{"compound": "ScYN2", "space_group": "P4/mmm", "system": "(110) surface, 4.7 Å film", "method": "DFT (PBE)", "surface formation energy [J/m²]": 0.9}
{"compound": "Hf2CH(11-20) surface", "space_group": "R-3m", "system": "4.9 Å thick", "method": "DFT (PBEsol)", "average DOS within approximately ±0.2 eV of the Fermi level [states/eV per atom]": 0.537}
{"compound": "Re3Co", "system": "thin (10-10)-oriented layer, thickness ~9 Å, Mo replacing the outermost Re atoms", "method": "WC", "computed energy band gap [eV]": 0.0}
{"compound": "Ga3PAsSb", "space_group": "P3m1", "method": "DFT (PBE)", "lowest zone-center optical phonon frequency (negative if imaginary) [1/cm]": 43.77}
{"compound": "cubic silver oxide", "method": "HSE06 hybrid DFT", "computed energy band gap [eV]": 1.1, "observed": "band gap 1.46 eV (p-type)"}
{"compound": "PdAu", "system": "(11-20) film, about 8 Å thick ({110} on the underlying cubic axes), with Pt for the outermost Pd", "method": "DFT (PBEsol)", "mean nearest-neighbour (NN) spacing [Å]": 2.717, "thickness excluding van der Waals radii [Å]": 7.083, "substituent–host nearest-neighbor distance in the film [Å]": 2.659}
{"compound": "LaNiBN(100) surface", "space_group": "P4/nmm", "system": "7.5 Å thick", "method": "MACE-MPA-0 (machine-learned potential)", "surface formation energy [J/m²]": 1.4}
{"compound": "HfSnSe2Te2", "space_group": "Pm", "system": "sheet, 1 layer", "method": "PBE+D3(BJ)", "average DOS within approximately ±0.2 eV of the Fermi level [states/eV per atom]": 0.243}